With r2SCAN+rVV10, we obtain for Cs₂ThSnTe₄ (P2/m) a shortest Th–Te bond length of 3.11 Å, a shortest Sn–Te bond length of 3.20 Å and a shortest Cs–Te bond length of 3.77 Å.